DFT results

3C-SiC (F-43m), W on Si's site, 3C polytype, charge 0, spin 1, about Td symmetry, nucleus: W with 4 C at 2.03 Å, part of the defect and with the most spin; HSE06 (remark: transition-metal guests' couplings missed their lab check; much of the isotropic part may be the PAW potential's error; the PAW potential made test molecules' isotropic parts too large; the orbital term is left out, and may be large; the isotropic part lacks core polarization; in a test radical the isotropic part was over 25% off the all-electron value); ¹⁸³W A-tensor principal component with the smallest absolute value -89.0 MHz; tungsten-183 principal hyperfine parameter (middle by magnitude) -89.0 MHz; ¹⁸³W hyperfine coupling A_zz (principal component with the largest absolute value) -89.0 MHz